Simulation summary

Q: What does r2SCAN ΔSCF on r2SCAN+rVV10 geometries give for a surface Ru atom (bonded to 9 Ru, and to Cl and Al of the adsorbate; level with the adsorbate-free surface's top heavy atom; one of 2 alike) beside intact adsorbed AlCl3 on clean Ru(0001) surface (surface concentration Γ = 0.99 nm⁻²) (remark: its lab check passed, but had no case like this; at best metastable, as a reacted form is lower)?
A: The Ru 3d5/2 core-electron binding energy (CEBE) from E_F on a scale anchored to one measured line is 279.78 eV, the Ru 3d5/2 core-level shift with respect to the substrate line is -0.22 eV, the initial-state contribution to the Ru 3d5/2 core-level shift relative to the substrate peak is -0.17 eV and the final-state contribution to the Ru 3d5/2 core-level shift relative to the substrate peak is -0.05 eV.

Task: estimate the RPBE ΔSCF on r2SCAN+rVV10 geometries result for a surface Ru atom (bonded to 6 Al and 4 Ru, and to As of the adsorbate; 0.1 Å above the adsorbate-free surface's top heavy atom) beside intact adsorbed AsH3 on bare RuAl(110) surface (surface concentration Γ = 1.00 nm⁻²) (remark: its lab check passed, but had no case like this; its calibration, in a metal, may not carry over; at best metastable, as a reacted form is lower).
Answer: Ru 3d5/2 core-electron binding energy (CEBE) from E_F on a scale anchored to one measured line 278.90 eV